Computed values

ordered CdTe0.25S0.75 [No. 215] by PET-OMAD-S+D3(BJ) (machine-learned potential) -> ω_max(Γ) of the simulation cell 282.2 cm-1, ΔE_mix vs. F-43m CdS and F-43m CdTe 26.31 meV/atom
(11-20) In2GaAs2Sb surface [No. 156], t_film = 6.5 Å by r2SCAN+D4 -> ionisation energy 5.0 eV
YTi2Ga4 [I4/mmm] by DFT-r2SCAN -> density of electronic states g(E) within roughly 0.4 eV on either side of the Fermi level 0.723 states/eV per atom
HfNbN2 [P-3m1], (11-20) surface, 7.5 Å film by DFT (LDA) -> density of electronic states g(E) within roughly 0.2 eV on either side of the Fermi level 0.692 states/eV per atom